Computed values

Formula, Space group, Case, Method, Result
NiAl5, #140, "point defect Sn_Al (10-fold site), 1/40 substitution", DFT (r2SCAN), lattice constant a 6.188 Å; lattice constant c 9.831 Å; mean distance from the doped site to its 10 nearest neighbours 2.774 Å; change in volume per atom 1.377 %
Ba2Mg6Sn3, #189, -, DFT (r2SCAN), lattice constant a 8.841 Å; lattice constant c 4.842 Å; density 3.935 g/cm³; mean distance to the nearest neighbour 3.055 Å; shortest distance between two atoms 2.876 Å
ScCoIn5, #123, -, DFT (r2SCAN), lattice constant a 4.484 Å; lattice constant c 7.291 Å
Ti5Nb, #38, -, DFT (r2SCAN), lattice constant a 4.438 Å; lattice constant b 3.251 Å; lattice constant c 14.48 Å; density 5.281 g/cm³; mean distance to the nearest neighbour 2.800 Å; shortest distance between two atoms 2.790 Å
ScCrS3, R-3, -, DFT (r2SCAN), lattice constant a 6.246 Å; lattice constant c 16.94 Å
K5CuSb2, #166, -, DFT (PBEsol), lattice constant a 5.890 Å; lattice constant c 27.85 Å; density 2.992 g/cm³; mean distance to the nearest neighbour 3.135 Å; shortest distance between two atoms 2.469 Å
AlB2-type CrB2, -, "point defect Lu_Cr, 1/8 substitution", DFT (r2SCAN), lattice constant a 3.004 Å; lattice constant c 3.151 Å; mean distance from the doped site to its 12 nearest neighbours 2.410 Å; change in volume per atom 4.821 %
AgInTe2, I-42d, "Sb substituting for In, 1 in 10", hybrid DFT (HSE06), lattice constant a 6.545 Å; lattice constant c 12.91 Å; mean distance from the doped site to its 4 nearest neighbours 2.967 Å; change in volume per atom 0.995 %